DFT results

HSE06 ΔSCF on r2SCAN+rVV10 geometries run on clean a-InGaZnO4 slab, Ga atom (in C2H6Ga; bonded to 2 C, and to 2 O of the surface) of reacted GaMe3 (split into C2H6Ga (on O) and CH3 (on Ga)), adsorbed at an areal density of 0.86/nm² (remark: its lab check passed, but had no case like this; one small patch, and a learned potential made the glass; its calibration, in a metal, may not carry over; other products may be lower) finished: EB(Ga 2p3/2) (adsorbate-free surface E_vac = 0, calibrated to one experimental line) = 1123.10 eV
r2SCAN ΔSCF on r2SCAN+rVV10 geometries run on clean β-Ga2O3(010) slab, surface Ga atom (bonded to 3 O, and to O of the adsorbate; 0.1 Å below the adsorbate-free surface's top heavy atom) beside reacted hexafluoroacetylacetone (enol) (split into C5HF6O2 (on Ga and O) and H (on O)), adsorbed at an areal density of 0.73/nm² (remark: its lab check passed, but had no case like this; the surface is metastable, as it has a lower form; its calibration, in a metal, may not carry over; other products may be lower) finished: EB(Ga 2p3/2) (adsorbate-free surface E_vac = 0, calibrated to one experimental line) = 1123.44 eV